[rev-vdW-DF2] PhEt overlayer on Mo(321), 1.67 nm² cell, PhEt: ethylbenzene (remark: not checked against measurements): average adsorption energy per adsorbate at a coverage of 0.6 nm⁻² (negative if bound) = -2.61 eV, average adsorption energy per adsorbate at a coverage of 1.2 nm⁻² (negative if bound) = -2.61 eV, average adsorption energy per adsorbate at a coverage of 1.8 nm⁻² (negative if bound) = -2.60 eV, average adsorption energy per adsorbate at a coverage of 2.4 nm⁻² (negative if bound) = -2.24 eV
[optB88-vdW//rev-vdW-DF2] PhEt overlayer on Ru(10-11), 0.93 nm² cell, PhEt: ethylbenzene (remark: not checked against measurements): average adsorption energy per adsorbate at a coverage of 1.1 nm⁻² (negative if bound) = -2.55 eV, average adsorption energy per adsorbate at a coverage of 2.2 nm⁻² (negative if bound) = -2.20 eV, average adsorption energy per adsorbate at a coverage of 3.2 nm⁻² (negative if bound) = -1.42 eV
[optB88-vdW//rev-vdW-DF2] CO overlayer on CsCl-structured RuSi(110) with both Ru and Si exposed, cell cross-section 0.97 nm^2 (remark: not checked against measurements; a forced packing, past saturation): average adsorption energy per adsorbate at a coverage of 13.4 nm⁻² (negative if bound) = -0.80 eV, average adsorption energy per adsorbate at a coverage of 14.4 nm⁻² (negative if bound) = -0.63 eV
[optB88-vdW//rev-vdW-DF2] an adlayer of AlF on Al/Co-terminated CoAl(110), 0.91 nm² cell (remark: not checked against measurements; lies above a mixture of thinner and denser layers in rev-vdW-DF2; the program warned about an electronic state): average adsorption energy per adsorbate at a coverage of 4.4 nm⁻² (negative if bound) = -2.83 eV
[optB88-vdW//rev-vdW-DF2] AlF on Rh(111), cell cross-section 1.01 nm^2 (remark: not checked against measurements): average adsorption energy per adsorbate at a coverage of 15.9 nm⁻² (negative if bound) = -2.74 eV
[rev-vdW-DF2] layer of NO adsorbed on the molybdenum/silicon-terminated (110) face of tetragonal-phase MoSi2, cell cross-section 1.25 nm^2 (remark: not checked against measurements): average adsorption energy per adsorbate at a coverage of 2.4 nm⁻² (negative if bound) = -3.01 eV, average adsorption energy per adsorbate at a coverage of 5.6 nm⁻² (negative if bound) = -2.69 eV, average adsorption energy per adsorbate at a coverage of 8.0 nm⁻² (negative if bound) = -2.47 eV, average adsorption energy per adsorbate at a coverage of 8.8 nm⁻² (negative if bound) = -2.33 eV, average adsorption energy per adsorbate at a coverage of 9.6 nm⁻² (negative if bound) = -2.19 eV
[r2SCAN+rVV10//rev-vdW-DF2] adlayer of C6H6 on the Al termination of Al3Ti(110), cell cross-section 1.87 nm^2 (remark: not checked against measurements; at best metastable in rev-vdW-DF2; a forced packing, past saturation): average adsorption energy per adsorbate at a coverage of 4.3 nm⁻² (negative if bound) = 1.04 eV
[r2SCAN+rVV10//rev-vdW-DF2] layer of adsorbed CO on Ni/Si-terminated NiSi(010) (lattice parameters b < a < c), cell cross-section 1.16 nm^2 (remark: not checked against measurements): average adsorption energy per adsorbate at a coverage of 0.9 nm⁻² (negative if bound) = -1.35 eV, average adsorption energy per adsorbate at a coverage of 3.5 nm⁻² (negative if bound) = -1.39 eV, average adsorption energy per adsorbate at a coverage of 5.2 nm⁻² (negative if bound) = -1.34 eV, average adsorption energy per adsorbate at a coverage of 6.9 nm⁻² (negative if bound) = -1.36 eV, average adsorption energy per adsorbate at a coverage of 8.7 nm⁻² (negative if bound) = -1.29 eV, average adsorption energy per adsorbate at a coverage of 10.4 nm⁻² (negative if bound) = -1.20 eV